Calculated properties

DFT-r2SCAN predicts that Sc₂Zr₃Ni₂ (C2/m, #12) has a width of the energy range where the principal components of Re ε differ in sign of 0.00 eV and a mean imaginary dielectric constant ε₂ due to interband transitions at wavelengths of 800 to 2500 nm of 41.
DFT-r2SCAN predicts that Y₅MgIn₄ (P4/mmm, #123) has a width of the energy range where the principal components of Re ε differ in sign of 0.00 eV and a mean imaginary dielectric constant ε₂ due to interband transitions at wavelengths of 800 to 2500 nm of 31.
r²SCAN+rVV10 gives BiSb3 (Pmm2) a width of the energy range where the principal components of Re ε differ in sign of 0.19 eV and a mean imaginary dielectric constant ε₂ due to interband transitions at wavelengths of 800 to 2500 nm of 72.
DFT-r2SCAN gives Ba₃InGa₄ (C2/m, #12) a width of the energy range where the principal components of Re ε differ in sign of 0.00 eV and a mean imaginary dielectric constant ε₂ due to interband transitions at wavelengths of 800 to 2500 nm of 31.
DFT-r2SCAN gives YMg₂Sn₂ (Cmcm, #63) a width of the energy range where the principal components of Re ε differ in sign of 0.00 eV and a mean imaginary dielectric constant ε₂ due to interband transitions at wavelengths of 800 to 2500 nm of 41.
DFT-r2SCAN predicts that Mg₆Sn₅Bi (Immm, #71) has a width of the energy range where the principal components of Re ε differ in sign of 0.00 eV and a mean imaginary dielectric constant ε₂ due to interband transitions at wavelengths of 800 to 2500 nm of 19.
DFT-r2SCAN gives Mg₂In₆Ga (C2/m, #12) a width of the energy range where the principal components of Re ε differ in sign of 0.00 eV and a mean imaginary dielectric constant ε₂ due to interband transitions at wavelengths of 800 to 2500 nm of 78.
DFT-r2SCAN predicts that ordered SrMg₀.₅Zn₂.₅ (Cmcm, #63) has a width of the energy range where the principal components of Re ε differ in sign of 0.00 eV and a mean imaginary dielectric constant ε₂ due to interband transitions at wavelengths of 800 to 2500 nm of 50.
DFT-r2SCAN gives Y₃Zn₈Ga₃ (Immm, #71) a width of the energy range where the principal components of Re ε differ in sign of 0.00 eV and a mean imaginary dielectric constant ε₂ due to interband transitions at wavelengths of 800 to 2500 nm of 47.
DFT-r2SCAN predicts that Sr₂Au₄Al₃Sn (P4̄m2, #115) has a width of the energy range where the principal components of Re ε differ in sign of 0.00 eV and a mean imaginary dielectric constant ε₂ due to interband transitions at wavelengths of 800 to 2500 nm of 44.
DFT-r2SCAN predicts that Pt₂AsTe (P6̄m2, #187) has a width of the energy range where the principal components of Re ε differ in sign of 0.00 eV and a mean imaginary dielectric constant ε₂ due to interband transitions at wavelengths of 800 to 2500 nm of 45.
DFT-r2SCAN predicts that Sc₆Ni₅Pt (Cmmm, #65) has a width of the energy range where the principal components of Re ε differ in sign of 0.00 eV and a mean imaginary dielectric constant ε₂ due to interband transitions at wavelengths of 800 to 2500 nm of 12.